Simulation summary

crystal & space group & functional & absorption cross section per particle volume (C$_{abs}$/V) for a small sphere immersed in water, 400 to 700 nm [μm²/μm³] & absorption cross section per particle volume (C$_{abs}$/V) for a small sphere immersed in water, 700 to 1350 nm [μm²/μm³] \\
\hline
Pd5Au6In & Cmmm & DFT-r2SCAN & 21 & 4.8 \\